DFT results

| Crystal | Symmetry | System | Method | Remark | Result |
|---|---|---|---|---|---|
| Mo2SSe3 | - | sheet, +1% uniaxial strain along a shortest lattice vector | PBE | without LO-TO splitting | highest zone-center phonon 400 cm⁻¹ |
| tetragonal Mn4Co4CN | P4/mmm, #123 | - | PBEsol | - | density of states at the Fermi level 1.153 states/eV per atom; spin polarisation near the Fermi level -23.94 %; largest spin moment on one atom 1.965 μB |
| tetragonal Sr2SnTiO6 | I4/m, #87 | - | PBE | - | volume 13.2 Å³ per atom |
| orthorhombic MnPtNi2 | Cmmm, #65 | - | PBEsol | not the ground state | magnetic moment 1.26 μB per atom |
| SnSe | - | sheet, +2.4% biaxial strain in its plane | HSE06@PBE | - | calculated band gap 1.50 eV |
| orthorhombic Pd2LiAg3H4 | Amm2, #38 | - | PBEsol | - | calculated band gap 0.00 eV |
| orthorhombic YNiGe3 | Cmmm, #65 | - | PBE | doubtful: it includes the strain energy of another functional's geometry | formation energy -0.58 eV per atom |
| Ni3CuAl2 | P-6m2 | - | PBE | - | volume 12.0 Å³ per atom |